Simulation summary

Compound  Space group  Case  Method  Remark  Result
U2Ti  P6/mmm  -  OFR2  -  atomic volume 17.8 Å^3/atom
HfZrSi2C4  P3m1  +4.5% biaxial strain in the (0001) plane  r²SCAN  -  unit cell dimension a 3.477 Å; lattice parameter c 10.73 Å; ρ_calc 5.530 g cm⁻³; mean distance to the closest neighbouring atom 1.996 Å; minimum first-shell coordination distance d_min of Zr 2.139 Å; maximum first-shell bond length around zirconium 2.217 Å
As5P3  P1  P1 order with 75% unlike pairs  vdW-DF-cx  doubtful: it includes the strain energy of another functional's geometry  enthalpy of formation 0.07 eV atom⁻¹
Hf3Ga2  P4/mbm  +2% biaxial strain in the (001) plane  HSE  doubtful  strain energy 0.775 meV atom⁻¹
Hg2ZnSeTe2  P3m1  at 6 GPa  r²SCAN  -  unit cell dimension a 4.262 Å; lattice parameter c 10.70 Å; ρ_calc 7.898 g cm⁻³; mean distance to the closest neighbouring atom 2.596 Å; minimum first-shell coordination distance d_min of Hg 2.581 Å; maximum first-shell bond length around mercury 2.723 Å
Ca2Al3GaSe8  Pm  -  r²SCAN  -  enthalpy of formation -1.34 eV atom⁻¹
Rb3TaSeTe3  Cmc2_1  Cm order with 40% unlike pairs  PET-OMat-S (machine-learned potential)  -  highest Gamma-point phonon wavenumber of the calculated cell 274.3 cm^-1
VNbWRu3  P4mm  +1.6% biaxial strain in the (001) plane  OFR2  -  D(E) averaged from about 0.2 eV below to about 0.2 eV above EF 0.918 states/eV per atom
silver vanadium trioxide (AgVO3)  C2/m  -  r²SCAN  doubtful: two programs disagree under PBEsol  R(589 nm) 24.45 %; refractive index at 589 nm 2.953; optical constant k at λ = 193 nm 1.295
C2GeSi  R3m  -  mTASK  -  D(E) averaged from about 0.2 eV below to about 0.2 eV above EF 0.184 states/eV per atom
Sc3AlN4  P2/m  -0.75% biaxial strain in the (100) plane  mBJ  -  computed band-gap energy 1.20 eV
Al3Sb2As  Cmcm  -2.4% uniaxial strain along [001]  GGA-PBEsol  -  D(E) averaged from about 0.4 eV below to about 0.4 eV above EF 0.325 states/eV per atom; strain energy 2.953 meV atom⁻¹; tension-positive uniaxial stress -2.001 GPa